HgAu [No. 194] by revPBE → density of states within about 0.2 eV of the Fermi level 0.238 states/eV per atom, mean Fermi velocity 11.66 10⁵ m/s